Computed values

crystal	symmetry	system	theory	remark	result	experiment
bismuth(III) telluride (Bi2Te3)	P-3m1	-1% (0001) biaxial strain	rev-vdW-DF2	-	harmonic average of the effective mass of holes over crystal directions 0.221 m_e; energy relative to the unstrained structure 1.740 meV atom⁻¹; mean in-plane stress (negative in compression) -0.632 GPa	unstrained Bi2Te3 (R-3m): hole mass = 0.2 m_e (300 K)
NaZrPO5	C2/c	+3.6% biaxial (001) strain at constant perpendicular cell length	r²SCAN	doubtful	harmonic average of the effective mass of holes over crystal directions 0.897 m_e	-